Formula; System; Theory; Remark; Result
H_i in a-In-Ga-Mg-O (In:Ga:Mg = 1:1:1); 154-atom supercell, sample 1; r²SCAN; "a learned potential made the glass; the activation energy is too high, to judge by measurements on In-Ga-Zn oxides; corrected for the glass's own relaxation"; effective long-range hopping barrier with the deepest site as energy zero, charge +1 1.29 eV
an O vacancy in amorphous In-Ga-Zn oxide (In:Ga:Zn = 1:1:2); 162-atom sample no. 4; r²SCAN; "a learned potential made the glass; not checked against measurements; corrected for the glass's own relaxation"; effective long-range hopping barrier with the deepest site as energy zero, charge +2 1.26 eV
interstitial H in amorphous In-Si-Zn oxide (In:Si:Zn = 3:1:2); mean over samples; DD-PBE0; "a learned potential made the glass; the activation energy is too high, to judge by measurements on In-Ga-Zn oxides"; effective long-range hopping barrier with the deepest site as energy zero, charge +1 1.24 eV
interstitial H in amorphous In-Ga-Sn-Zn oxide (In:Ga:Sn:Zn = 2:1:1:2); sample-averaged value; HISS; "a learned potential made the glass; the activation energy is too high, to judge by measurements on In-Ga-Zn oxides"; effective long-range hopping barrier with the deepest site as energy zero, charge +1 1.51 eV
H_i in a-In-Sn-Zn-O (In:Sn:Zn = 1:1:1); 150-atom supercell, sample 2; HSE06; "a learned potential made the glass; the activation energy is too high, to judge by measurements on In-Ga-Zn oxides"; effective long-range hopping barrier with the deepest site as energy zero, charge +1 1.50 eV
H_i in a-In-Sn-Zn-O (In:Sn:Zn = 3:1:2); 145-atom supercell, sample 6; HSE06; "a learned potential made the glass; the activation energy is too high, to judge by measurements on In-Ga-Zn oxides"; effective long-range hopping barrier with the deepest site as energy zero, charge +1 1.24 eV
interstitial H in amorphous In-W oxide (In:W = 5:1); 165-atom sample no. 3; r²SCAN; "a learned potential made the glass; the activation energy is too high, to judge by measurements on In-Ga-Zn oxides"; effective long-range hopping barrier with the deepest site as energy zero, charge +1 1.22 eV
interstitial H in amorphous Sn-Zn-O with an Sn/Zn atomic ratio of 1/2; 154-atom supercell, sample 2; DD-PBE0; "a learned potential made the glass; the activation energy is too high, to judge by measurements on In-Ga-Zn oxides"; effective long-range hopping barrier with the deepest site as energy zero, charge +1 1.38 eV